DFT results

Si2OS3 [P-31m] by r²SCAN => net moment 0.00 μB per atom
ZnBe2O3 (zinc beryllium oxide) [I-4m2] by r²SCAN => net moment 0.00 μB per atom
Sc2O (scandium oxide) [Pn-3m] by r²SCAN+rVV10 => net moment 0.00 μB per atom
In2Te (indium telluride) [P4/nmm] by r²SCAN+rVV10 => net moment 0.00 μB per atom
CuIn intermetallic [P63/mmc] by r²SCAN+rVV10 => net moment 0.00 μB per atom
NiNb8PTe8 [P21212] by r²SCAN+rVV10 => net moment 0.00 μB per atom
MgAl3Si5 [P-43m] by r²SCAN => net moment 0.00 μB per atom
CaBeB2O5 [C2] by r²SCAN => net moment 0.00 μB per atom
Ti2Rh6B (titanium rhodium boride) [Fm-3m] by r²SCAN => net moment 0.00 μB per atom
GeNbCl8 [Cmmm] by r²SCAN+rVV10 => net moment 0.00 μB per atom
CoRu3Ga4 intermetallic [Im-3m] by r²SCAN => net moment 0.00 μB per atom
K3AgCO3 [P63/mmc] by r²SCAN (remark: the magnetic order is undecided) => net moment 0.07 μB per atom
AlBS3 [Cc] by r²SCAN => net moment 0.00 μB per atom
Sc4O5 (scandium oxide) [I4/m] by r²SCAN => net moment 0.00 μB per atom
Ba4Bi3HgO12 (barium bismuth mercury oxide) [R-3] by r²SCAN+rVV10 => net moment 0.00 μB per atom
Ca3Sc2S5 (calcium scandium sulfide) [C2/m] by r²SCAN+rVV10 => net moment 0.00 μB per atom
Ca4MgS5 [I4/mmm] by r²SCANh => net moment 0.00 μB per atom
ScMnCo4Sn2 [I41/amd] by GGA-PBEsol => net moment 0.76 μB per atom
PbCl2-type calcium fluoride by r²SCAN => net moment 0.00 μB per atom
SiOS [I41/a] by r²SCAN => net moment 0.00 μB per atom
B5C2 [C2/c] by r²SCAN+rVV10 => net moment 0.00 μB per atom
Zn(N3)2 (zinc azide) [P21/c] by HSE06+D3 => net moment 0.00 μB per atom
FeNiSi2 (iron nickel silicide) [P21] by r²SCAN (remark: the magnetic order is undecided) => net moment 0.00 μB per atom
Zr2Nb2Zn intermetallic [P4/mmm] by r²SCAN => net moment 0.00 μB per atom